First-principles data

Crystal & Symmetry & System & Method & Result \\
\hline
Ca2LuSbO6 & R-3 & neutral Ca monovacancy (V_Ca), 40-atom cell & DFT (PBEsol) & calculated maximum bandgap in the neighbourhood of the Fermi energy 3.490 eV; calculated occupied-unoccupied gap 0.000 eV \\
LaY5PSb5 & Cm & - & HSE06 hybrid DFT & mean density of states in a window of roughly ±0.4 eV centred on EF 0.104 states/eV per atom \\
Fr5PtPoO2 & P4/mmm & neutral Pt monovacancy (V_Pt), 36-atom cell, from the pure elements & r2SCAN meta-GGA & defect formation energy 1.57 eV \\
HfNi6Si6(10-11) surface & P6/mmm & 11.1 Å film & r2SCAN meta-GGA & calculated electronic band gap 0.00 eV \\
Cs3LaI6 & P42/m & Sr substituting for La, 1 in 4 & DFT (PBEsol) & calculated maximum bandgap in the neighbourhood of the Fermi energy 3.241 eV; calculated occupied-unoccupied gap 0.000 eV \\
Ta5WTiC7 & R3m & Nb substitutional on Ta (Nb_Ta) (site 5 of 5), 20% Nb & vdW-DF-C09 & mean density of states in a window of roughly ±0.4 eV centred on EF 0.337 states/eV per atom \\
KAuGa2Te4 & I-4 & - & r2SCAN meta-GGA & E_f -0.43 eV per atom \\
SrTiO3 & Imma & - & r2SCAN meta-GGA & length of lattice vector a 5.522 Å; b-axis length 7.805 Å; unit-cell edge length c 5.530 Å \\